Computed values

unsupported (001) slab of rutile GeO2 (space group P42/mnm) containing 3 cation layers, bare, held to its symmetry by HSE06 on r2SCAN+rVV10 geometries (remark: this method missed its lab check; keeps its phase only while its symmetry is held; the k-mesh can miss a band edge) -> IP (bulk VBM, average of both sides) 8.66 eV
amorphous In-Zn oxide (In:Zn = 1:5), Zn atom (bonded to 4 O at 1.91 to 1.99 Å), defect-free, quenched sample 1 by r2SCAN with semicore states (remark: such values missed their lab check; a learned potential made the glass) -> ⁶⁷Zn NMR quadrupolar coupling parameter C_Q 13.9 MHz
β-Si3N4(0001) with 6.0 OH/nm² and 6.0 NH/nm², reaction O-H* + Ru(EtCp)2 → O-Ru(EtCp)* + EtCpH (Ru(EtCp)2 = bis(ethylcyclopentadienyl)ruthenium) at a full inhibitor layer of (dimethylamino)trimethylsilane (bound by SiMe3(NMe2) + H* → SiC3H9* + C2H7N; 2.0 per nm²), 1.50 nm² cell by r2SCAN+rVV10 (remark: an unconfirmed saddle; the slab has a lower form) -> d(H–C) of the reacting pair at the TS 1.10 Å, d(Ru–O) of the reacting pair at the TS 2.83 Å, d(O–H) of the reacting pair at the TS 2.03 Å, shortest reacting Ru–C distance at the TS (of 5) 2.16 Å, reacting ruthenium–carbon distance at the transition state, longest of 5 2.55 Å
nitrogen–tellurium neutral-atom pair in isolation, lowest electronic state found, spin-unrestricted by scalar-relativistic r2SCAN -> twice the total spin projection (2S_z) at 1.6 Å 1, twice the total spin projection (2S_z) at 1.8 Å 1
gas-phase dissociative electron attachment e⁻ + n-C6H14 → CH3CH2CH2CH2CH2 + CH3⁻, parent molecule: hexane by ωB97M-V//ωB97X-D3(BJ) (remark: not checked against measurements) -> thermochemical threshold at 0 K 3.75 eV
bare W(110) slab, C atom (in C8H24N4Ta; bonded to 3 H and N; C-N 1.47 Å; one of 6 alike) of reacted Ta(NMe2)5 (split into C8H24N4Ta (on W) and C2H6N (on W)), coverage 0.88 per nm² by PBEsol ΔSCF on r2SCAN+rVV10 geometries (remark: its lab check passed, but had no case like this; other products may be lower) -> BE(C 1s) relative to the Fermi edge with single-line experimental calibration 285.27 eV
an isolated pair of neutral S and Xe atoms, lowest electronic state found, classical scattering by the repulsive part of the potential, by centre-of-mass energy by scalar-relativistic r2SCAN (remark: not checked against measurements) -> MTCS at 100 eV 4.74 Å², MTCS at 300 eV 2.80 Å², MTCS at 1000 eV 1.38 Å², MTCS at 3000 eV 0.655 Å²
pyrrole adsorbed on TiN(111), with a full layer of O in the places of the next N, coverage 1.08 per nm², intact by r2SCAN+rVV10 (remark: an idealized termination; a bond of the surface opens) -> deformation energy of the surface 1.54 eV, adsorbate preparation energy 0.07 eV, adsorbate-surface interaction energy relative to the deformed fragments -2.21 eV, non-local van der Waals contribution to the adsorption energy -0.27 eV